Calculated properties

PdNiSn in P21/m, (010) surface, 9.4 Å film | PBEsol | mean density of states in a window of roughly ±0.2 eV centred on EF: 0.601 states/eV per atom
Ca5LaN4 in C2/m, (100) surface, 7.6 Å film | PBEsol | mean density of states in a window of roughly ±0.2 eV centred on EF: 0.501 states/eV per atom
BaSr2Au6, (10-10) film, about 7 Å thick ({11-20} on the underlying hexagonal axes), with Pt for the outermost Au | r²SCAN | mean density of states in a window of roughly ±0.2 eV centred on EF: 0.652 states/eV per atom
CrPt₅, slab model of the (010) surface, ~12 Å thick, outermost Pt replaced by Au | r²SCAN | mean density of states in a window of roughly ±0.2 eV centred on EF: 0.775 states/eV per atom | spin polarization near the Fermi level: 58.39 % | largest local magnetic moment (spin contribution): 3.468 μB
rhombohedral Ag₂TcI₆ in R-3, isolated sheet, 1L | rev-vdW-DF2 | mean density of states in a window of roughly ±0.2 eV centred on EF: 1.345 states/eV per atom
TiRu2Ge, (110) film, about 8 Å thick, with Pb for the outermost Ge | PBEsol | mean density of states in a window of roughly ±0.2 eV centred on EF: 0.661 states/eV per atom
CaRuP, slab model of the (100) surface, slab thickness of about 12 Å, indexed in the ordered cell, Ca atoms nearest the surface replaced with Mg | PBEsol | mean density of states in a window of roughly ±0.2 eV centred on EF: 0.675 states/eV per atom
monoclinic Cu₂InSe₂S in Cc, (010) surface, 17.6-Å-thick slab | PBEsol | mean density of states in a window of roughly ±0.2 eV centred on EF: 0.552 states/eV per atom
monoclinic Ta₄CN in C2/m | HSE06 | mean density of states in a window of roughly ±0.2 eV centred on EF: 0.333 states/eV per atom
CaZnIn4, (110) film, about 13 Å thick (on the ordered crystal's own axes), with Mg for the outermost Ca | GAM | mean density of states in a window of roughly ±0.2 eV centred on EF: 0.408 states/eV per atom
tetragonal KRh₂P₂ in I4/mmm, (101) surface, 11.1-Å-thick slab | HSE06 | mean density of states in a window of roughly ±0.2 eV centred on EF: 0.357 states/eV per atom
monoclinic Mg₂Pd₂Ga₃ in C2/m, (001) surface, 12.4-Å-thick slab | WC (remark: doubtful) | mean density of states in a window of roughly ±0.2 eV centred on EF: 0.352 states/eV per atom
monoclinic Y₃Cu₄Zn₂ in C2/m | HISS | mean density of states in a window of roughly ±0.2 eV centred on EF: 0.585 states/eV per atom
orthorhombic YIr₂B₂ in Fddd | r²SCAN+SOC | mean density of states in a window of roughly ±0.2 eV centred on EF: 0.425 states/eV per atom
Co2AgCu in R3m, (11-20) surface, 7.8 Å film | r²SCAN | mean density of states in a window of roughly ±0.2 eV centred on EF: 0.573 states/eV per atom | spin polarization near the Fermi level: -44.02 % | largest local magnetic moment (spin contribution): 2.112 μB
tetragonal Ti₄PtZn in P4/mmm, (101) surface, 8.9-Å-thick slab | r²SCAN+SOC | mean density of states in a window of roughly ±0.2 eV centred on EF: 0.928 states/eV per atom
Y3Fe2B2N3 in I4/mmm | HSE06 | mean density of states in a window of roughly ±0.2 eV centred on EF: 0.174 states/eV per atom | spin polarization near the Fermi level: 5.85 % | largest local magnetic moment (spin contribution): 2.256 μB
trigonal TiRhZn in P-3m1 | HSE06 | mean density of states in a window of roughly ±0.2 eV centred on EF: 0.364 states/eV per atom
orthorhombic Nb₃V₅ in Cmmm, (010) surface, 11.1-Å-thick slab | r²SCAN | mean density of states in a window of roughly ±0.2 eV centred on EF: 1.430 states/eV per atom
monoclinic CaPtGe in P2₁/c, (001) surface, 10.5-Å-thick slab | r²SCAN | mean density of states in a window of roughly ±0.2 eV centred on EF: 0.527 states/eV per atom
Zn₄Al, slab model of the (10-11) surface, slab thickness ca. 10 Å, Miller indices {733} in the underlying cubic lattice, Ag substitution at the outermost Zn positions | PBEsol (remark: doubtful) | mean density of states in a window of roughly ±0.2 eV centred on EF: 0.351 states/eV per atom
tetragonal CaMgGa₂Al in I-4m2, (100) surface, 4.2-Å-thick slab | PBEsol | mean density of states in a window of roughly ±0.2 eV centred on EF: 0.464 states/eV per atom
hexagonal Ti₂PtAgAl₂ in P-6m2, (11-20) surface, 4.4-Å-thick slab | r²SCAN+SOC | mean density of states in a window of roughly ±0.2 eV centred on EF: 1.223 states/eV per atom
tetragonal SrNiAgGe in P4/nmm, (100) surface, 5.9-Å-thick slab | r²SCAN | mean density of states in a window of roughly ±0.2 eV centred on EF: 0.325 states/eV per atom
cubic VMn₂Co in Fm-3m, (110) surface, 4.0-Å-thick slab | PBEsol (remark: doubtful: two programs disagree under PBEsol) | mean density of states in a window of roughly ±0.2 eV centred on EF: 1.156 states/eV per atom
hexagonal ordered Hf₀.₅Zr₀.₅B₂ in P6/mmm | optB88-vdW | mean density of states in a window of roughly ±0.2 eV centred on EF: 0.109 states/eV per atom
Mo2PtC in P-3m1, (10-10) surface, 5.0 Å film | r²SCAN (remark: doubtful) | mean density of states in a window of roughly ±0.2 eV centred on EF: 0.723 states/eV per atom
hexagonal Pd₂Sn₃ in P6₃/mmc | mBEEF | mean density of states in a window of roughly ±0.2 eV centred on EF: 0.304 states/eV per atom
tetragonal HfNbAg in P4/nmm, (100) surface, 8.5-Å-thick slab | HSE06 | mean density of states in a window of roughly ±0.2 eV centred on EF: 0.636 states/eV per atom
monoclinic Hf₃S₂SeTe₃ in Cm, isolated sheet, 1L | TM | mean density of states in a window of roughly ±0.2 eV centred on EF: 0.185 states/eV per atom
tetragonal Sc₃Pd₂Cu in P4/mmm, (110) surface, 9.2-Å-thick slab | optB86b-vdW (remark: doubtful) | mean density of states in a window of roughly ±0.2 eV centred on EF: 0.746 states/eV per atom
Y2CrMoCSi2 in Cm | HSE06 | mean density of states in a window of roughly ±0.2 eV centred on EF: 0.182 states/eV per atom